Calculated properties

Br in place of one Si atom in the top plane of the Si-terminated hexagonal MoSi2(10-11) surface, bromine relaxes away from the ideal site by r²SCAN+rVV10 on rescaled rev-vdW-DF2 geometries (remark: the same calculation in rev-vdW-DF2 missed its lab check on pure metals) → energy to replace one silicon atom with bromine, referred to gaseous HBr less half a molecule of H2 and to solid silicon -0.53 eV, energy of the impurity at this site relative to the same kind of site 4.5 Å deep (negative means more stable here) -5.10 eV
single F_Al defect in the first atomic layer of Al3Sc(111) (Al/Sc termination), fluorine relaxes away from the ideal site by BEEF-vdW on rescaled rev-vdW-DF2 geometries (remark: the same calculation in rev-vdW-DF2 missed its lab check on pure metals) → energy to replace one aluminum atom with fluorine, referred to gaseous HF less half a molecule of H2 and to solid aluminum -1.17 eV, energy of the impurity at this site relative to the same kind of site 4.9 Å deep (negative means more stable here) -2.22 eV